tetragonal Y$_4$Sc$_3$(101) surface in I4/mmm, no. 139 (10.2 Å film) was studied in optPBE-vdW, where its workfunction equals 3.3 eV.
hexagonal MgSc$_2$N(10$\bar{1}$0) surface in P6$_3$/mmc, no. 194 (13.9 Å film) was studied in HSE06, where its workfunction equals 3.2 eV.
tetragonal UPS(100) surface in P4/nmm, no. 129 (5.6 Å film) was studied in PBEsol+D4, where its workfunction equals 3.6 eV.
Within SCAN, arsenopyrite-type iridium pernitride(001) surface (6.9 Å film) is found to have a workfunction of 4.7 eV.